Simulation summary

formula	symmetry	system	theory	calculated electronic band gap [eV]
Cd2ZnF6	P-3m1	-	mBEEF	3.20
MnPbRhTi	F-43m, cubic	-	vdW-DF3-opt2	0.00
macedonite (lead titanate)	-	+1.2% [100]/[001] shear strain	LDA	1.69
BeCdSn2Sb4	I-4	-	PBEsol	0.00
GeS4Sn	P-42c, tetragonal	-	HSE06	2.34
Cd3MgSe2Te2	P3m1	-	GLLB-SC	1.27
AgAlNi2O4	I-42m, tetragonal	-	PBEsol+U	0.00
MoS4Zr	Cm, monoclinic	-	HSE06+D3(BJ)	0.00